Simulation summary

Calculations on U2Al3Si (R-3m) with r2SCAN meta-GGA yield a min(E_non-FM) − E_FM of -92.7 meV per magnetic atom. Calculations on SrRhBi2 (P4/nmm) with r2SCAN+rVV10 (remark: the magnetic order is undecided) yield a min(E_non-FM) − E_FM of 0.0 meV per magnetic atom. With r2SCAN+U, we obtain for CuAs2O6 (C2/m) a min(E_non-FM) − E_FM of -8.6 meV per magnetic atom.